Within LDA, a (10-10)-oriented surface of hexagonal WN (P6_3mc) (5.0 Å film) (remark: doubtful) is found to have a D(E) averaged from about 0.4 eV below to about 0.4 eV above EF of 0.781 states/eV per atom.